polar Pca2₁ Hf₀.₅Zr₀.₅O₂ containing Sr on 3.12% of cation sites together with compensating O-site vacancies on 1.56% of O sites, epitaxially strained to the (001) plane of the polar phase at -2% biaxial strain, in its own lowest-energy orientation, single Zr₁₆Hf₁₅SrO₆₃ SQS
functional: r²SCAN+rVV10
volume per cation: 33.67 Å3
average biaxial film stress σf (compressive negative): -1.0 GPa

the gas-phase dissociation IrCp(NCMe) → Ir(NCMe) + Cp, NCMe: acetonitrile
functional: PBE0-D3(BJ)//ωB97X-D3(BJ)
remark: not checked against measurements
BDE at 0 K: 4.74 eV

amorphous oxide of In and Ga in the atomic ratio 1:5, Ga atom (bonded to 4 O; 3.55 Å from the defect) at interstitial H (charge -1; as H on metal; nearest metals In at 1.8 Å, In at 2.0 Å, Ga at 2.8 Å, Ga at 2.8 Å and In at 3.2 Å)
functional: r2SCAN meta-GGA
remark: such values missed their lab check; a learned potential made the glass; usually not the lowest form at this charge; includes a lasting rearrangement of the glass
NQCC C_Q for Ga-71: 8.7 MHz
electric-field-gradient (EFG) asymmetry η: 0.49

amorphous oxide of Ga and Zn in the atomic ratio 1:5, Ga atom (bonded to 4 O; 3.82 Å from the defect) at an O vacancy holding one H (charge +1; as H on metal; the missing O was bonded to 1 Ga and 3 Zn; nearest metals Zn at 1.9 Å, Ga at 2.0 Å, Zn at 2.0 Å, Zn at 2.4 Å and Zn at 3.1 Å)
functional: r2SCAN meta-GGA
remark: not checked against measurements; a learned potential made the glass; without the cell's charged background, about 0.2 eV higher per unit of positive charge; with the core hole its sign may differ
initial-state Ga 1s core-level shift (CLS) from the mean Ga binding energy in the defect-free film: 0.38 eV
initial-state Ga 1s core-level binding energy shift relative to the same atom in the defect-free structure: -0.08 eV

amorphous oxide of Ga and Zn in the atomic ratio 1:1, Zn atom (bonded to 4 O; 3.71 Å from the defect) at an O vacancy (charge +2; the missing O was bonded to 2 Ga and 1 Zn; nearest metals Ga at 3.0 Å, Zn at 3.0 Å, Ga at 3.0 Å, Ga at 3.0 Å and Ga at 3.7 Å)
functional: LAK on r²SCAN geometries
remark: such values missed their lab check; a learned potential made the glass; includes a lasting rearrangement of the glass
zinc-67 quadrupolar coupling C_Q: 17.7 MHz

(11-27) twin grain boundary in WC-structured TaN
functional: r²SCAN + Landauer transport
remark: this method missed its lab check on pure metals' clean boundaries; sensitive to the cell, as the crystal has few channels
resistance-area product: 84.3 fΩ m²
average electron reflection coefficient: 67.2 %
ballistic Landauer conductance per unit area: 0.007969 ×10¹⁵ S/m²

reaction Ni(iPr-amd)2* → Ni(iPr-amd)* + iPr-amd* on Al/Ni-terminated NiAl(110) precovered with 12.2 Al per nm², 1.64 nm² cell, iPr-amd: N,N'-diisopropylacetamidinate
functional: optB88-vdW//rev-vdW-DF2
remark: the same calculation in rev-vdW-DF2 missed its lab check on clean surfaces' barriers; the surface itself rearranges; the saddle has no imaginary mode on a rigid slab
activation energy (Ea) relative to the adsorbed reactant state: 0.21 eV

gaseous GaH2(OH), name: dihydrido(hydroxo)gallium
functional: binary-encounter-Bethe (BEB) theory on G0W0 levels//ωB97X-D3(BJ)
remark: not checked against measurements
total EI cross section (12 eV): 0.0698 Å²
total EI cross section (15 eV): 0.716 Å²
total EI cross section (20 eV): 1.97 Å²
total EI cross section (30 eV): 3.72 Å²
total EI cross section (50 eV): 5.35 Å²
total EI cross section (70 eV): 5.83 Å²

gaseous GaMe(CF3), name: methyl(trifluoromethyl)gallium
functional: binary-encounter-Bethe (BEB) theory on G0W0 levels//ωB97X-D3(BJ)
remark: not checked against measurements
total EI cross section (10 eV): 0.182 Å²
total EI cross section (12 eV): 0.484 Å²
total EI cross section (15 eV): 1.07 Å²
total EI cross section (20 eV): 3.00 Å²
total EI cross section (30 eV): 6.41 Å²
total EI cross section (50 eV): 9.81 Å²

the reaction Mo(CH2CHCH2)Cp(CO)2* + O* → Mo(CH2CHCH2)(CO)2* + cyclo[CH(O)CHCHCHCH]* on Mo(321) precovered with 10.8 O per nm², 1.67 nm² cell
functional: harmonic transition-state theory on r²SCAN+rVV10//rev-vdW-DF2
remark: the same calculation in rev-vdW-DF2 missed its lab check on clean surfaces' barriers; an adsorbed state may be short-lived; it may split as it lands; the barrier may be far too high, as the path may not begin at the reactant's lowest pose; only an estimate, as no saddle converged; may be too fast, as any rise to the separated fragments isn't counted
log10(kf/s⁻¹) at 200 °C, per site at unit coverages: -21.0
log10(kf/s⁻¹) at 300 °C, per site at unit coverages: -15.5
log10(kf/s⁻¹) at 400 °C, per site at unit coverages: -11.6

homogeneous gas-phase protolytic reaction between NbCl₄I and HI producing NbCl₃I₂ and HCl
functional: transition-state theory with Eckart tunneling on CCSD(T)//ωB97X-D3(BJ)
remark: the same calculation in ωB97M-V missed its lab check on rates; its basis overbinds saddles with such heavy atoms, so the barrier is probably too low
log10 rate constant (cm3 molecule-1 s-1, 100 °C, high-P limit): -17.2
log10 rate constant (cm3 molecule-1 s-1, 200 °C, high-P limit): -16.5
log10 rate constant (cm3 molecule-1 s-1, 300 °C, high-P limit): -16.0
log10 rate constant (cm3 molecule-1 s-1, 400 °C, high-P limit): -15.6

gaseous CoCp(py), name: (cyclopentadienyl)(pyridine)cobalt
functional: binary-encounter-Bethe (BEB) theory on Hartree-Fock orbitals with an ωB97M-V threshold
remark: not checked against measurements
Maxwell-averaged electron ionisation rate coefficient ⟨σv⟩ at Te = 2 eV: 1.8e-15 m³/s
Maxwell-averaged electron ionisation rate coefficient ⟨σv⟩ at Te = 3 eV: 8.9e-15 m³/s
Maxwell-averaged electron ionisation rate coefficient ⟨σv⟩ at Te = 5 eV: 4.2e-14 m³/s
Maxwell-averaged electron ionisation rate coefficient ⟨σv⟩ at Te = 10 eV: 1.9e-13 m³/s

reaction Rh(C2H4)(acac)* → Rh(acac)* + C2H4* on Rh(100), acac: acetylacetonate
functional: r²SCAN+rVV10//rev-vdW-DF2
remark: the same calculation in rev-vdW-DF2 missed its lab check
activation energy (Ea) relative to the adsorbed reactant state: 0.63 eV

Sb_3 cluster on the clean InP(110) surface, energetically preferred flat adsorption geometry
functional: r²SCAN+rVV10
min. d(Sb–Sb), intracluster: 2.86 angstrom
d_min(P_surf): 2.52 angstrom
net atomic charge summed over the cluster, Bader method: 0.17 e
cluster-projected net spin moment, Hirshfeld scheme: 0.8 Bohr magnetons
adhesion energy of the cluster to the support, without cluster relaxation energy (positive = attractive): 4.03 eV

free-standing fluorite (Fm-3m) CeO₂(111) slab with 6 cation layers, 1×2 lateral cell (102 Å²), no adsorbates, 1 substitutional Zr at Ce sites, dopants in the subsurface cation layer
functional: one-shot HSE06 on r²SCAN+rVV10 orbitals and geometries
remark: not checked against measurements; one-shot gaps come out too wide in this compound; the k-mesh can miss a band edge
EEA at the dopant-side face: 2.75 eV
electron affinity χ on the far side of the film: 2.76 eV
calculated E_gap (counting any surface states): 4.38 eV

SiF₄* → SiF₃* + F* on the Si/Ti-terminated C54-TiSi₂(131) surface (lattice parameters a < b < c)
functional: harmonic transition-state theory on rev-vdW-DF2
remark: this method missed its lab check on barriers; DFT didn't follow the whole path
log10 kf(200 °C) in s⁻¹: 10.3
log10 kf(300 °C) in s⁻¹: 10.6
log10 kf(400 °C) in s⁻¹: 10.8
log10 of the site-normalized backward rate constant in s⁻¹ at unit coverages, 300 °C: -1.8
log₁₀ of the surface reaction probability per collision from the gas phase at 300 °C: -0.6

α-quartz GeO2 (P3121), Ce on Ge's site
functional: r²SCAN with HSE06 band edges
remark: not checked against measurements
max. stable charge state q: 2 e
lowest charge state that is stable: -1 e

RuCl₂(CO)₃* → RuCl₂(CO)₂* + CO* on Ru(0001) precovered with 11.8 Si atoms/nm², simulation cell of 1.02 nm² in the surface plane
functional: harmonic transition-state theory on rev-vdW-DF2
remark: this method missed its lab check on clean surfaces' barriers; the surface itself rearranges; an adsorbed state may be short-lived; it may split as it lands; the layer has a lower arrangement that the search missed; the barrier may be too high, as the path starts above the reactants' lowest state; the layer rearranges into a lower form than its reference; may be too fast, as any rise to the separated fragments isn't counted
log10 kf(200 °C) in s⁻¹: 1.7
log10 kf(300 °C) in s⁻¹: 3.7
log10 kf(400 °C) in s⁻¹: 5.1

pristine W(110) slab, band of the W-O stretch of O bonded to C and W (mixed with the symmetric W-C stretch of C bonded to O, Ru and two W; one mode per cell) at the reacting site after the step Ru(dmbd)(CO)3 → Ru(dmbd)(CO)2* + CO* (dmbd = 2,3-dimethylbutadiene), lateral cell size 1.1 nm²
functional: rev-vdW-DF2
remark: such values missed their lab check in r2SCAN+rVV10; the product may have lower forms
harmonic normal-mode frequency: 342 cm^-1

α-Al2O3 (R-3c), C on Al's site next to C on O's site, in its lowest form at each charge
functional: DD-r²SCAN
remark: not checked against measurements
charge-state -1 relaxation volume, Fermi level pinned to the valence band edge: 3.3 Å3
relaxation volume in charge state -1 with the Fermi level at the conduction band minimum: -4.8 Å3
formation energy shift per percent of tensile biaxial (001) strain, q = -1, at EF = EV: -46 meV/%
dE_f/dε for uniaxial stress ∥ [100] (ε > 0 in tension, q = -1, EF = E_VBM, min. over orientations): -27 meV/%
maximum strain derivative of the defect formation energy over orientations, uniaxial tension along [100], charge state -1, Fermi level at the VBM: -11 meV/%

gas-phase oxidative-addition TS for Pt(CH₃)₂(CO)₂ + HI → PtH(CH₃)₂I(CO)₂, singlet pathway
functional: ωB97X-D3(BJ)
absolute value of the imaginary frequency: 381 cm^-1
net charge of the first reactant fragment from Hirshfeld population analysis: 0.14 e

interstitial H in amorphous In-La oxide (In:La = 5:1), charge -1, as a hydroxyl whose O is bonded to In at 2.19 Å, In at 2.34 Å, In at 2.53 Å, La at 3.04 Å, with the next O 1.87 Å from H
functional: r2SCAN meta-GGA
remark: a learned potential made the glass; this method's wavenumbers just missed their lab check
harmonic ν(O-H): 3465 cm^-1
interatomic distance of the O–H bond: 0.977 angstrom
Bader charge of H: 0.57 e

gaseous Hf(OMe)4(thf), name: tetramethoxo(tetrahydrofuran)hafnium
functional: ωB97M-V without VV10//ωB97X-D3(BJ)
remark: not checked against measurements
rotationally averaged electronic polarisability in the static limit: 23.7 Å3

non-crystalline Ga₂O₃, O atom (neighbours Ga at 1.89 Å (which has 4 O), Ga at 1.91 Å (4 O), Ga at 2.01 Å (5 O); 1.68 Å from the defect) at an O vacancy (charge +2; the missing O was bonded to 3 Ga; nearest metals Ga at 1.6 Å, Ga at 2.0 Å, Ga at 2.1 Å, Ga at 3.6 Å and Ga at 3.6 Å)
functional: r²SCAN ΔSCF
remark: not checked against measurements; a learned potential made the glass; includes a lasting rearrangement of the glass; without the cell's charged background, about 0.2 eV higher per unit of positive charge
O 1s chemical shift in binding energy, referenced to the average of all O sites in the defect-free film: 0.07 eV